Simulation summary

Task: estimate the r²SCAN result for Na2Sb2STe2Se (P1) (remark: without LO-TO splitting).
Answer: ω<sub>max</sub>(Γ) 322 1/cm

Task: estimate the LDA result for GaAgLaCa (#216) (on the lattice of CaLaCuGa).
Answer: computed bandgap energy 0.00 eV

Task: estimate the r²SCAN result for CdCaK<sub>2</sub>Sb<sub>2</sub> (#115) (+1.2% uniaxial strain along [100]) (remark: without LO-TO splitting).
Answer: ω<sub>max</sub>(Γ) 208 1/cm

Q: What does WC give for CuPdCaP<sub>2</sub> (#119)?
A: The computed bandgap energy is 0.00 eV.

Q: What does LDA give for MgGa2SnN4 (I-42m)?
A: The average volume per atom is 12.2 Å³ per atom.

Task: estimate the HSE06 result for Al<sub>2</sub>TiSr<sub>3</sub>O<sub>9</sub> (#164).
Answer: average volume per atom 11.2 Å³ per atom

Q: What does PBEsol give for CaPdBr5 (C2/c)?
A: The average volume per atom is 29.2 Å³ per atom.

Q: What does r2SCAN+SOC give for CuAu-I-type MnIr (+5.4% shear strain between [110] and [001])?
A: The average DOS within approximately ±0.4 eV of the Fermi level is 1.069 states/eV per atom, the largest on-site spin moment is 3.414 μ_B and the maximum on-site orbital magnetic moment (absolute value) is 0.091 μ_B.